Computed values

compound	system	method	remark	result
nitrogen on the oxygen site with added hydrogen near the interface of a-SiO2 on a-InGaZnO4	6.5 Å into the a-InGaZnO4 from interface 1	HSE06	one site in one model; includes a wider rearrangement of the stack; an unsure charge correction; the passivant doesn't stay bonded at the defect; not checked against measurements	passivation reaction energy (negative if exothermic) exchanging atoms with H2 molecules (Fermi level at mid-gap of amorphous InGaZnO4) -2.29 eV
C on Ga's site with added H near the interface of Al2O3 on GaN(0001)	Ga-face GaN(0001)/Al2O3, interface no. 1, 3.3 Å on the GaN side	HISS	one site in one model; the passivant doesn't stay bonded at the defect; not checked against measurements	passivation reaction energy (negative if exothermic) exchanging atoms with H2 molecules (Fermi level at mid-gap of GaN) -1.27 eV
Si-site P complexed with H in the vicinity of the Si(001)–SiO2 interface	d_int = 7.8 Å (in Si, from interface #1)	r²SCAN	one site in one model; the passivant doesn't stay bonded at the defect; not checked against measurements	passivation reaction energy (negative if exothermic) exchanging atoms with H2 molecules (Fermi level at mid-gap of Si) 1.14 eV
Ti on Ga's site with added H near the interface of amorphous Al2O3 on β-Ga2O3(-201)	2.3 Å into the β-Ga2O3 from interface 1	HSE06	one site in one model; its depth differs with its charge; not checked against measurements	passivation reaction energy (negative if exothermic) exchanging atoms with H2 molecules (Fermi level at mid-gap of β-Ga2O3) -0.89 eV
Si dangling bond (backed by two Si and one Ge) with added H near the interface of nitrided SiO2 on Si0.75Ge0.25(110) strained to Si	d_int = 1.0 Å (in Si0.75Ge0.25, from interface #2)	HSE06	one site in one model; a lower structure may be missing; this method missed its lab check	passivation reaction energy (negative if exothermic) exchanging atoms with H2 molecules (Fermi level at mid-gap of Si0.75Ge0.25) -1.16 eV
O-deficient site (V_O) with 2 H added, close to the a-HfO2/a-SiO2 interface	5.5 Å into the a-HfO2 from interface 1	HSE06	one site in one model; a lower structure may be missing; the passivant doesn't stay bonded at the defect; not checked against measurements	passivation reaction energy (negative if exothermic) exchanging atoms with H2 molecules (Fermi level at mid-gap of amorphous HfO2) -1.41 eV
Si vacancy with added 2 H near the interface of pseudomorphic Si0.75Ge0.25 on Si(001)	d_int = 3.4 Å (in Si0.75Ge0.25, from interface #1)	r²SCAN	one site in one model; not checked against measurements	passivation reaction energy (negative if exothermic) exchanging atoms with H2 molecules (Fermi level at mid-gap of Si0.75Ge0.25) -1.13 eV